- tetragonal SmIrSi₃ [I4mm, No. 107], electrons: HSE06 Seebeck coefficient at room temperature and a carrier concentration of 1e+18 cm⁻³ 4 uV/K, Seebeck coefficient at room temperature and a carrier concentration of 1e+19 cm⁻³ 4 uV/K, Seebeck coefficient at room temperature and a carrier concentration of 1e+20 cm⁻³ 4 uV/K, Seebeck coefficient at room temperature and a carrier concentration of 1e+21 cm⁻³ 4 uV/K
- monoclinic Sb₂OSe₂ [C2/m, No. 12], electrons: r2SCAN with spin–orbit coupling (remark: The undoped crystal's own electrons and holes change the coefficient by 10 μV/K or more up to 10¹⁸ per cm³ at 900 K, and the second set's often at heavier doping and lower temperature too. Those values hang on the gap, and on giving electrons and holes the same relaxation time. r2SCAN usually makes a gap too narrow. HSE06 gives these bands a gap of 1.35 eV) peak τ-scaled power factor σS²/τ at room temperature 17 ×10¹⁰ W/(m K² s), peak τ-scaled power factor σS²/τ at 600 K 31 ×10¹⁰ W/(m K² s), peak τ-scaled power factor σS²/τ at 900 K 42 ×10¹⁰ W/(m K² s)
- rhombohedral ScInS₂ [R-3m, No. 166]: r2SCAN effective LO phonon energy ħω_LO 25 meV
- monoclinic Ru₂SeS₃ [P2₁, No. 4], Ru 3d core level, reference: ruthenium, in space group 194: r2SCAN binding energy E_B (E_VBM = 0) 279.29 eV, BE shift -0.71 eV, initial-state shift -1.36 eV, final-state relaxation component of ΔBE 0.66 eV